When an ordered monolayer of the alcohol C4H10O (R-OH → RO* + H*, R = butyl, H* on a surface anion) on clean rutile TiO2(110) slab (5.23 molecules per nm², 2 per cell) is calculated with BEEF-vdW on rev-vdW-DF2 geometries (remark: this kind of calculation missed its lab check; sensitive to the slab's thickness; such changes were mostly too negative; not every molecule is bonded to the surface; protons moved, so the layer isn't quite the equation's product), the ΔΦ (vacuum level shift, no band bending) is -1.75 eV.
We ran DFT-HSE06 on C_Si near the nitrided SiO2/4H-SiC(11-20) interface (2.3 Å into the 4H-SiC from interface 1, at a site bonded to 3 C + 1 N) (remark: one site in one model; one charge is only metastable; this method missed its lab check; includes rebonding) and found that its optical transition level for charge +1 → 0 above E_V of 4H-SiC is 1.59 eV, its E_relax after vertical transition (+1 → 0) is 1.88 eV and its offset ΔQ of the potential energy minima in the configuration coordinate diagram, +1/0 is 3.3 amu^½ Å.
We ran r2SCAN+rVV10 on the reaction Cu* + Cl* + iPrOH(g) → Cu(OiPr)* + HCl(g) at a top Cu atom (originally bonded to 3 Cl) on CuCl (110) surface (1.60 nm² cell) (remark: not checked against measurements; the whole slab distorted, so it may not be the real surface) and found that its ΔE_rxn for the ligand-uptake step is 0.70 eV.
We ran DFT-HSE06 on Hf-site Ti neighboring Zr-site Al in HfZrO4 (space group Pc, monoclinic) (an ordered alloy, in its lowest form at each charge) (remark: not checked against measurements) and found that its lowest principal value of the elastic dipole tensor for q = -1, E_F = E_VBM (positive = expansive) is -15.5 eV, its intermediate principal value of the elastic dipole tensor (positive = expansive) for charge state -1, Fermi level at the VBM is -4.6 eV and its largest principal value of the elastic dipole tensor in charge state -1 with the Fermi level at the VBM (positive for lattice expansion) is 0.8 eV.
When tetragonal ZrO2:Si,Ce (P42/nmc, 3.12% Si and 3.12% Ce relative to all cations) (stress-free, one quasi-random Zr30SiCeO64 cell) is calculated with r2SCAN+rVV10 (remark: this method missed its lab check), the mean strain-clamped static permittivity, electronic plus ionic is 41.3, the lowest principal clamped static permittivity ε^S is 20.8, the ε_2^S (static, ε_1^S ≤ ε_2^S ≤ ε_3^S, principal values) is 51.1 and the highest principal static relative permittivity at constant strain is 51.9.
When the homogeneous gas reaction SiH(CH3)3 + SiCl2 → CH3SiH(CH3)SiCl2CH3 (bond insertion) is calculated with transition-state theory with Eckart tunneling on CCSD(T)//ωB97X-D3(BJ) (remark: the same calculation in ωB97M-V missed its lab check on rates; may be far slower at low pressure), the decadic logarithm of the reaction rate constant in cm³ per molecule per second at 100 °C in the high-pressure limit is -30.4, the decadic logarithm of the reaction rate constant in cm³ per molecule per second at 200 °C in the high-pressure limit is -27.2, the decadic logarithm of the reaction rate constant in cm³ per molecule per second at 300 °C in the high-pressure limit is -25.1 and the decadic logarithm of the reaction rate constant in cm³ per molecule per second at 400 °C in the high-pressure limit is -23.6.
We ran LDA on r2SCAN+rVV10 geometries on an MFM capacitor at V = 0 (film: Pca21 Hf0.5Zr0.5O2 (001), both electrodes: W (110)) (8 cation planes thick, ordered alloy, bcc W strained to fit the film, abrupt single-domain model, polarization counted from cubic fluorite, with 1/2 O removed for each outermost cation at its top interface, at the top electrode) (remark: the same calculation in r2SCAN+rVV10 missed its lab check; includes any change in the interface's bonding) and found that its Φ_n(P away from electrode) − Φ_n(P toward electrode) is 0.34 eV.
When the symmetric Σ17 (530)[001] tilt boundary in bcc Mo with Al atoms at the interface (1.15 solute atoms per nm²) is calculated with RPBE (remark: the same calculation in r2SCAN missed its lab check), the E_seg at the most stable site (reference: most stable site in bulk Mo, negative = bound) is -0.13 eV.
We ran LAK on r2SCAN geometries on an In atom (bonded to 6 O at 2.12 to 2.36 Å) (the higher in coupling of 2 such) in amorphous In-Ga-O with In:Ga = 3:1 (defect-free, quenched sample 6) (remark: such values missed their lab check, which had only other elements; a learned potential made the glass) and found that its QCC C_Q for In-115 is -124 MHz.
When an ordered monolayer of the sulfonic acid C10H5F17O3S (R-SO3H → RSO3* + H*, R = 1H,1H,2H,2H-perfluorodecyl, H* on a surface anion) on adsorbate-free monoclinic HfO2(001) surface (3.79 molecules per nm², 1 per cell) is calculated with BEEF-vdW on rev-vdW-DF2 geometries (remark: not checked against measurements; the surface may rebuild to a lower form), the monolayer formation energy per molecule from the uncoated substrate and the vapor (negative values favorable) is -3.10 eV.
We ran DFT-PBEsol on the band of the torsion of OH bonded to Ga (one mode per cell) at the reacting site before the step O-H* + TiCl4 → O-TiCl3* + HCl on amorphous InGaZnO4 with 6.9 OH per nm² (1.2 nm² cell) (remark: not checked against measurements; one small patch, and a learned potential made the glass; rough, from few k-points) and found that its per-cell infrared absorption intensity summed over x and y in the surface plane is 120 km/mol.
We ran harmonic transition-state theory on rev-vdW-DF2 on the reaction Ru(dmpd)2* → Ru(CH3C(CH)CHC(CH2)CH3)(dmpd)* + H* on Ru(10-15) precovered with 1.2 dmpd per nm² (1.69 nm² cell, dmpd: 2,4-dimethylpentadienyl) (remark: this method missed its lab check on clean surfaces' barriers; an adsorbed state may be short-lived; may be too fast, as any rise to the separated fragments isn't counted) and found that its log10 of the forward rate constant in s⁻¹ at 200 °C is 11.0, its log10 of the forward rate constant in s⁻¹ at 300 °C is 11.4 and its log10 of the forward rate constant in s⁻¹ at 400 °C is 11.6.
When the reaction HCOOH* → HCO* + OH* on Rh(111) precovered with 1.3 acac per nm² (1.57 nm² cell, acac: acetylacetonate) is calculated with harmonic transition-state theory on rev-vdW-DF2 (remark: this method missed its lab check on clean surfaces' barriers; the barrier may be too high, as the path starts above the reactants' lowest state; any barrier to entering the layer is left out), the log10(s_r) at 300 °C, with s_r the reactive sticking coefficient without blocking by the layer is -2.2.
We ran PBEsol ΔSCF on r2SCAN geometries on P-site O neighboring P-site N in zinc blende InP (space group F-43m, cubic) (charge +1, atom: In with 1 N at 2.19 Å and 2 P at 2.54 Å, 2.2 Å from the defect) (remark: such values missed their lab check, which had only other elements; one k-point can split like atoms by about 0.3 eV; less sure, as charge may have moved towards the hole) and found that its In 3d binding energy shift with respect to the pristine bulk is 0.80 eV.
When an interstitial Pd atom in 3R-MoS2 is calculated with r2SCAN+rVV10, the palladium Bader net charge at a total defect charge of +1 is 0.27 e and the palladium Bader net charge at a total defect charge of 0 is 0.20 e.
We ran ωB97X-D3(BJ) on the oxidative addition of HBr to Ir(acac)(CO)2 to form IrH(acac)Br(CO)2 in the gas phase (acac: acetylacetonate) and found that its entropy of activation at 298 K and 1 bar (singlet pathway, from separated reactants) is -142.3 J/(mol K) and its ZPE correction to the singlet barrier height measured from the isolated reactants is 1.8 kJ/mol.
When the reaction Al(iPr-amd)(CH3)* → Al(iPr-amd)* + CH3* on Al-terminated Ni2Al3(10-11) (iPr-amd: N,N'-diisopropylacetamidinate) is calculated with r2SCAN+rVV10//rev-vdW-DF2 (remark: this method puts whole depositions too far uphill), the reaction energy with each species adsorbed separately is 0.46 eV.
When an In atom (bonded to 6 O; 3.80 Å from the defect) at an O vacancy (charge 0; the missing O was bonded to 4 In; nearest metals In at 1.7 Å, In at 2.2 Å, In at 2.3 Å, In at 2.6 Å and In at 3.8 Å) in amorphous In2O3 is calculated with DFT-r2SCAN (remark: not checked against measurements; a learned potential made the glass; it may ionize in a larger cell; includes a lasting rearrangement of the glass; with the core hole its sign may differ), the initial-state ΔBE(In 1s) vs. the In mean in the defect-free film is -0.25 eV and the In 1s binding energy shift in the initial-state approximation, relative to the same atom without the defect is -0.02 eV.
We ran B3LYP-D4/C-PCM on the intermediate in the aqueous cleavage of the Si-H bond of Si(SiH3)3-H (a cluster model of silicon) by HF (6 further explicit waters, etchant at 1 mol/L, associative path; at this point: adduct) and found that its r(Si–H_leaving) is 1.486 Å, its interatomic distance between Si and F in the new bond is 1.908 Å and its angle between the newly formed bond and the leaving-group bond is 87 °.
When polar orthorhombic (Pca21) Hf0.5Zr0.5O2 with Ba on 3.12% of the cation sites and compensating vacancies on 1.56% of the O sites ((111) film at 0% biaxial strain, one quasi-random Zr16Hf15BaO63 cell, lowest unconstrained path found for polarization reversal in 32 formula units) is calculated with DFT-PBEsol (remark: not checked against measurements), the transition-state energy for polarization switching, relative to the initial polar state is 45.2 meV per formula unit.
We ran DFT-HSE06 on substitutional nitrogen (N_O) near the interface in an amorphous HfO2-on-InGa3Zn2O8 stack, both layers amorphous (0.6 Å into the amorphous InGa3Zn2O8 from interface 1, at a site bonded to 1 Ga + 1 Hf + 1 Zn) (remark: one site in one model; a metastable level; the glass itself may hold the carrier; includes a wider rearrangement of the stack; not converged with the cell's size; this method missed its lab check; includes rebonding) and found that its offset ΔQ of the potential energy minima in the configuration coordinate diagram, +4/+3 is 11.5 amu^½ Å.
When the reaction Ta-O + HCl → Ta-Cl + H-O of one molecule with one Ta-O bond in non-crystalline Ta2O5 (at one 2.01 Å bond picked for a low transition state, with the attacked Ta bonded to 5 O, and the leaving O to 3 Ta at angles of 100° and 141° to the bond) is calculated with r2SCAN+rVV10 (remark: a learned potential made the glass), the ZPE correction to the energy of the reactant complex (relative to the isolated molecule and pristine glass) is 0.07 eV.
When Si-site vanadium neighboring a Si-on-C antisite in 4H-SiC (4H polytype, charge +3, Cs symmetry) is calculated with RPBE at r2SCAN's lattice, the d_min(Si–C) at the defect is 1.769 Å.
When Au diffusion by exchange with a vacancy in RuAl (space group Pm-3m, cubic) (starting from Au on Al's site and a vacancy of Al, whose lowest pair has Au moved to Ru's site) is calculated with PBEsol on r2SCAN geometries (remark: the same calculation in r2SCAN missed its lab check; a structure wasn't relaxed in its final electronic state; the lowest pair isn't fully relaxed; a lower, disordered structure isn't counted; an upper bound; the vacancy wasn't relaxed in its final electronic state), the diffusion activation energy at constant vacancy concentration is 3.13 eV.
When Ga diffusion by exchange with a vacancy in TiB2 (space group P6/mmm, hexagonal) (on Ti's site, paired with a vacancy of Ti) is calculated with optB86b-vdW on r2SCAN geometries (remark: the same calculation in r2SCAN missed its lab check; may not be converged with the cell's size; an upper bound), the diffusion activation energy at constant vacancy concentration is 4.91 eV.
When the SiF3-NHSiH3 + H3PO4 reaction in water (Si–N bond breaking, silicon nitride cluster model) (4 further explicit waters, etchant at 1 mol/L, associative path) is calculated with r2SCAN-D4/SMD//B3LYP-D4 (remark: this method missed its lab check; another path, with a much lower barrier, may be taken instead; ωB97M-V's Si-N barriers are far below those from measured etch rates), the Δ‡G at 25 °C (greatest increase from the reactants or any preceding local minimum) is 40.7 kJ/mol and the log10 of the Eyring rate constant per bond (s⁻¹) at 25 °C and 1 M etchant is 5.7.
When the reaction Sn-O + H2 → Sn-H + H-O of one molecule with one Sn-O bond in non-crystalline ZnSnO3 (lowest found in a search over such bonds) is calculated with PBE0-D3(BJ) on r2SCAN+rVV10 geometries (remark: the same calculation in r2SCAN+rVV10 missed its lab check on reaction energies; a learned potential made the glass; the search is unsure in glasses with a metal; reducing the cations instead may be far more favourable; the attacked bond doesn't fully break), the energy of the product minus that of the free molecule plus the empty glass is 0.03 eV.
We ran harmonic transition-state theory on rev-vdW-DF2 on the reaction SiH3CH3* → SiH2CH3* + H* on Ru/Si-terminated CsCl-type RuSi(110) precovered with 8.2 CH3 per nm² (0.97 nm² cell) (remark: this method missed its lab check on clean surfaces' barriers; the surface itself rearranges; the layer rearranges into a higher form than its reference, and a lower one may exist) and found that its log10 of the forward rate constant in s⁻¹ at 200 °C is 10.2, its log10 of the forward rate constant in s⁻¹ at 300 °C is 10.7, its log10 of the forward rate constant in s⁻¹ at 400 °C is 11.1, its log₁₀(k_−1/s⁻¹), reverse step, per site with θ = 1 for each reacting adsorbate, T = 300 °C is 8.5 and its log10(s_r) at 300 °C, with s_r the reactive sticking coefficient without blocking by the layer is -4.5.
We ran r2SCAN on HSE06 geometries on Si-site Cr in sinoite (Si2N2O) (charge -2, spin 2, about C1 symmetry, nucleus: Si with 1 O at 1.63 Å and 3 N at 1.64 to 1.74 Å, 3.04 Å from the atom with the most spin) and found that its integrated spin magnetization in the atom's Voronoi volume is 0.015 electrons.
When interstitial O in a non-crystalline In-Ga-Zn mixed oxide (In:Ga:Zn = 2:1:2 by moles of metal) (at a site where it rests at charge 0 as a peroxide ion, with O bonded to Zn at 2.10 Å, In at 2.20 Å, In at 2.23 Å, and O bonded to In at 2.30 Å, In at 2.41 Å, In at 2.44 Å, Fermi level at the conduction band minimum, against ½O2) is calculated with HSE06 (relaxed in HSE06) (remark: a learned potential made the glass; not checked against measurements, and a related check on crystals missed; one site in one model), the charged-state formation energy (q = 0) is 0.98 eV, the charged-state formation energy (q = -1) is 0.40 eV and the charged-state formation energy (q = -2) is -0.90 eV.
We ran DFT-r2SCAN on an In atom (bonded to 5 O; 3.74 Å from the defect) (the lower in shift of 2 such) at an O vacancy holding two H (charge 0; as two H on metals; the missing O was bonded to 2 In and 1 Ga; nearest metals Ga at 1.9 Å, In at 2.0 Å, In at 2.1 Å, In at 3.4 Å and In at 3.8 Å) in amorphous In-Ga-O with In:Ga = 2:1 (remark: not checked against measurements; a learned potential made the glass; the structure isn't a minimum in HSE06; includes a lasting rearrangement of the glass; with the core hole its sign may differ) and found that its initial-state ΔBE(In 1s) vs. the In mean in the defect-free film is 0.07 eV and its In 1s binding energy shift in the initial-state approximation, relative to the same atom without the defect is 0.06 eV.
We ran r2SCAN+rVV10 on the band of the twist of NH2 bonded to two Si (mixed with the Mo-N stretch of N bonded to Mo and Si; one mode per cell) at the reacting site after the step N-H* + MoF6 → N-MoF5* + HF on β-Si3N4(0001) functionalized with NH2 at 6.0/nm² and NH at 6.0/nm² (1.5 nm² cell) (remark: other bonds also changed, which the equation doesn't show; the product may have lower forms) and found that its participation of the named motion in the band is 55 %.